DFT results

With rVV10, we obtain for CrIrS (space group Cmcm) a lowest zone-center optical phonon frequency (negative if imaginary) of 113.9 1/cm.

Calculations on TaRu5Si4 (space group P4/mmm) (biaxially strained by -0.75% in the (110) plane) with HSE06 yield a density of states within about 0.2 eV of the Fermi energy of 0.291 states/eV per atom and a mean in-plane stress (negative in compression) of -2.681 GPa.

With LDA, we obtain for CaLa2Hg3 (space group P4/mmm) a density of states within about 0.2 eV of the Fermi energy of 0.978 states/eV per atom.

Calculations on Ag3AlGa2O6 (space group C2/m) (uniaxial [001] strain of +1%) with PBEsol yield a theoretical minimum direct band gap of 1.104 eV.

Calculations on IrGe2 (space group Pnnm) with r²SCAN yield an atomic volume of 17.1 Å3/atom.

With r²SCAN, we obtain for ordered Mg0.25Hg0.5Zn0.25S (space group R3m) (remark: without LO-TO splitting) a highest-frequency Γ mode without LO–TO splitting of 371 1/cm.

With r²SCAN, we obtain for In2Al4N3Sb3 (space group P3m1) a density of states within about 0.4 eV of the Fermi energy of 0.172 states/eV per atom.

With SevenNet-l3i5 (machine-learned potential), we obtain for Co2Ga3 (space group P-3m1) (remark: without LO-TO splitting) a highest-frequency Γ mode without LO–TO splitting of 270 1/cm.